{"compound": "gas-phase reaction Se(SiMe3)2 → Se(SiMe3) + SiMe3", "method": "PBE0-D3(BJ)", "bond dissociation enthalpy at 298 K [kJ/mol]": 338.6, "reaction entropy at 298 K and 1 bar [J/(mol K)]": 187}
{"compound": "an intermediate of the gas-phase ligand exchange Pt(MeCp)(CH3)3 + Al(CH3)3 → Pt(CH3)4 + Al(MeCp)(CH3)2", "system": "singlet, with both the old and the new bonds", "method": "PBE0-D3(BJ)//ωB97X-D3(BJ)", "remark": "not checked against measurements", "enthalpy at 298 K relative to the separated reactants [kJ/mol]": -27.2}
{"compound": "a-Ta2O5 with a surface OH coverage of 4.7 per nm²", "system": "reaction O-H* + MoOCl4 → O-MoOCl3* + HCl, 1.27 nm² of surface per supercell", "method": "rev-vdW-DF2//r²SCAN+rVV10", "remark": "r2SCAN+rVV10 missed its lab check on barriers; a lower path may exist; a proton moves first, over the path's highest saddle; includes a surface proton's move; one patch of a glass that a learned potential made; other bonds change too; the slab has a lower form", "activation barrier (from the adsorbed state) [eV]": 0.23}
{"compound": "adsorbed SiF(CH3)2 on Pt(111)", "method": "rev-vdW-DF2", "net Bader charge on the adsorbate [e]": 0.59, "work function change on adsorption (one adsorbate per 1.29 nm²) [eV]": -0.33, "highest harmonic wavenumber of the adsorbate [cm-1]": 3007}
{"compound": "initially clean Al(100) after adsorption of 6.3 F atoms per nm²", "system": "periodic surface cell, 1.27 nm² in area", "method": "r²SCAN+rVV10", "remark": "a rebuilt layer, which a real surface needn't reach", "mean Bader charge before the modification (surface Al bonded to 1 F of the added atoms) [e]": 0.00, "mean length of the intact back bonds to Al before the modification (surface Al bonded to 1 F of the added atoms) [Å]": 2.842, "mean length of the intact back bonds to Al after the modification (surface Al bonded to 1 F of the added atoms) [Å]": 2.845}
{"compound": "zinc oxide", "system": "(H_i–Sn_Zn) defect complex, charge +1, atom: Zn with 4 O at 1.94 to 2.03 Å, 2.3 Å from the defect", "method": "PBEsol ΔSCF on r²SCAN geometries", "remark": "such values missed their lab check, which had only other elements", "core-level Zn 2p binding-energy shift (relative to the perfect crystal) [eV]": 0.66}
{"compound": "reaction Al(CH3)2* + TaI5* → Al(CH3)2I* + TaI4* on the Al-terminated Al3Ta(110) surface", "method": "rev-vdW-DF2", "remark": "further bonds break past the saddle", "Ta-I distance in the transition state (breaking bond) [Å]": 3.55, "Al-I distance in the transition state (forming bond) [Å]": 2.97, "magnitude of the transition state's imaginary frequency (rigid slab) [cm-1]": 54, "net Bader charge on the adsorbate in the transition state [e]": -2.16, "zero-point correction to the forward barrier [eV]": 0.00}
{"compound": "low-density non-crystalline InGaZnO4 (mass density 5.53 g/cm³)", "system": "O atom (bonded to 1 Ga and 2 Zn; 3.09 Å from the defect) at interstitial H (charge -1; as H on metal; nearest metals Ga at 1.7 Å, Zn at 1.8 Å, Zn at 2.1 Å, Zn at 3.3 Å and Ga at 3.7 Å)", "method": "r2SCAN", "remark": "such values missed their lab check; a learned potential made the glass; usually not the lowest form at this charge; includes a lasting rearrangement of the glass", "quadrupole coupling C_Q of ¹⁷O [MHz]": 4.79, "field-gradient asymmetry η": 0.64}
{"compound": "PdLaAs", "space_group": "P63/mmc, #194", "system": "cell and coordinates from the r²SCAN meta-GGA", "method": "HSE06 + Boltzmann transport with a constant mean free path", "remark": "not checked against measurements; its Fermi surface is small, so slight doping could change this greatly", "transverse orbital magnetoresistance Δρ/ρ (averaged over three axes, with field times mean free path at 100 T nm) [%]": 2.5, "transverse orbital magnetoresistance Δρ/ρ (averaged over three axes, with field times mean free path at 1000 T nm) [%]": 160, "longitudinal orbital magnetoresistance Δρ/ρ (averaged over three axes, with field times mean free path at 100 T nm) [%]": 0.055, "longitudinal orbital magnetoresistance Δρ/ρ (averaged over three axes, with field times mean free path at 1000 T nm) [%]": 0.95}
{"compound": "alpha-alumina", "system": "(H_i–N_O) defect complex, charge 0, C1 symmetry, atom: the defect's N, with 1 H and 4 Al as neighbours", "method": "r2SCAN", "on-site force constant (stiffest axis, with all other atoms held) [eV/Å²]": 49.6, "on-site force constant (middle axis, with all other atoms held) [eV/Å²]": 30.3, "on-site force constant (softest axis, with all other atoms held) [eV/Å²]": 20.2}
{"compound": "amorphous In-Zn oxide (In:Zn = 1:3)", "system": "In atom (neighbours O at 2.09, 2.12, 2.14, 2.19 and 2.23 Å; nearest metal Zn at 2.98 Å; 2.37 Å from the defect) at an O vacancy holding one H (charge 0; as H on metal; the missing O was bonded to 2 In and 2 Zn; nearest metals Zn at 2.0 Å, In at 2.1 Å, In at 2.4 Å, Zn at 3.0 Å and Zn at 3.1 Å)", "method": "LAK on r²SCAN geometries", "remark": "a learned potential made the glass; this form is never the stable one in HSE06", "net s spin on the atom (in its PAW sphere) [electrons]": -0.001, "net p spin on the atom (in its PAW sphere) [electrons]": -0.001, "net d spin on the atom (in its PAW sphere) [electrons]": 0.000}
{"compound": "hydroxylated monoclinic HfO2(-111), with 2.3 terminal OH and 2.3 bridging OH per nm²", "system": "band of the symmetric C-H stretch of CH3 bonded to O (3 modes per cell) at the reacting site after the step O-H* + Hf(OMe)4 → O-Hf(OMe)3* + MeOH, 1.3 nm² cell", "method": "rev-vdW-DF2", "remark": "such values missed their lab check in r2SCAN+rVV10; the product may have lower forms", "harmonic wavenumber (intensity-weighted mean) [cm-1]": 2907}